Simulation summary

Compound & System & Theory & Remark & Core-level C 1s binding energy (from the Fermi level, calibrated to one measured line) [eV] \\
\hline
bare Al(111) surface & C atom (in C8H13Pt; bonded to H, 2 C and Pt; one of 4 alike) of the adsorbed product of the step Pt(MeCp)Me3 → Pt(MeCp)Me2* + Me*, coverage 0.91 per nm² & RPBE ΔSCF on r2SCAN+rVV10 geometries & its lab check passed, but had no case like this; the product may have lower forms & 284.46 \\